Q: What does PBEsol+DMFT give for NiPdIn4 (space group #123)?
A: The largest local d moment surviving at long times in the paramagnet is 0.032 Bohr magnetons, the instantaneous d-shell moment (maximum over sites) is 0.948 Bohr magnetons and the quasiparticle mass enhancement is 1.087.

Task: estimate the HISS result for Y2CuAl (space group #225).
Answer: c44 52.10 GPa, Hill-averaged Poisson ratio 0.241, longitudinal sound speed in the polycrystalline material 5.078 km s⁻¹, transverse wave speed c_T in a polycrystalline solid 2.965 km s⁻¹ and Debye temperature from elastic constants 344.3 K

Q: What does HSE06 give for B2PSb (space group #160) (+3% biaxial strain in the (0001) plane)?
A: The calculated minimum vertical band gap is 1.752 eV.

Task: estimate the HSE06 result for Y2In2GaN5 (space group #166) (-2.25% biaxial strain in the (10-10) plane).
Answer: lowest Γ-point phonon frequency excluding acoustic modes (imaginary reported as negative) 31.00 cm⁻¹

Q: What does HSEsol give for ordered Y2Si0.5Ge0.5S (space group #119)?
A: The volume is 22.6 A^3/atom.

Task: estimate the PBEsol result for W3Te4 (space group #176).
Answer: DOS within ~0.4 eV of E_F 0.575 states/eV per atom

Task: estimate the PBEsol+DMFT result for Zr2Nb2CN3 (space group #65).
Answer: largest local d moment surviving at long times in the paramagnet 0.099 Bohr magnetons, instantaneous d-shell moment (maximum over sites) 1.617 Bohr magnetons and quasiparticle mass enhancement 1.079

Q: What does HSE06 give for Al4P2BiSb (space group #115) (remark: doubtful)?
A: The harmonic average of the effective mass of holes over crystal directions is 0.225 m_e.

Q: What does r²SCAN give for CoNiCuAl3 (space group P3m1) (+1.6% biaxial strain in the (11-20) plane)?
A: The DOS within ~0.2 eV of E_F is 0.392 states/eV per atom, the intraband plasma frequency ω_p (isotropic average) is 4.871 eV, the ρ_0λ averaged over transport directions is 12.62 10⁻¹⁶ Ω m², the strain energy is 6.281 meV/atom and the ⟨σ_∥⟩ (tension positive) is 5.027 GPa.

Q: What does r²SCAN give for ordered In0.8Al0.2Sb0.6P0.4 (space group #8)?
A: The volume is 29.9 A^3/atom.

Task: estimate the PBEsol result for IrB (space group #62).
Answer: volume 11.1 A^3/atom

Q: What does LDA give for SiO2 (space group #20)?
A: The calculated E_g is 5.52 eV.
Experimentally, SiO2 (phase not stated) has a band gap of 8.95 eV.